With r²SCAN, we obtain for substitutional Sb on the In sublattice at an anti-phase boundary on (110) in cubic indium phosphide (No. 216) (after sliding sideways from the ideal structure, charge 0) a Bader charge on Sb at the site closest to the fault plane of 0.32 e, a nearest-neighbour distance of Sb at the site closest to the fault plane of 2.559 Å, a QTAIM charge of Sb at a site remote from the fault of 0.77 e, a Sb nearest-neighbour distance far from the fault plane of 2.673 Å and a relaxation volume far from the fault of 11.1 Å3.

With r²SCAN+rVV10, we obtain for one Sb atom on free-standing monolayer h-BN with a single B vacancy whose 3 rim atoms are replaced by O (where it lands) a q$_{Bader}$(Sb) of 0.03 e, a Sb magnetic moment (Hirshfeld) of 2.84 μ_B, a N↑ − N↓ of 3 μ_B and a shortest antimony–oxygen distance of 3.62 Å.

Calculations on antimony on a copper site at a coherent twin boundary (CTB) on (111) in cubic copper (No. 225) with r²SCAN yield a Bader charge on Sb at the site closest to the fault plane of 0.08 e, a nearest-neighbour distance of Sb at the site closest to the fault plane of 2.606 Å, a QTAIM charge of Sb at a site remote from the fault of 0.08 e, a Sb nearest-neighbour distance far from the fault plane of 2.606 Å and a relaxation volume far from the fault of 11.6 Å3.

With r²SCAN, we obtain for an extra Sb atom in amorphous Si3N4 (charge 0, mean over cells) (remark: a learned potential made the glass; a saddle is unconfirmed) an atoms-in-molecules charge of Sb at the migration TS of 0.59 e, a transition-state total magnetic moment for migration of 1 μ_B, a nearest-neighbour distance of Sb at the migration saddle point of 2.10 Å and a host strain energy at the saddle point of the hop of 7.01 eV.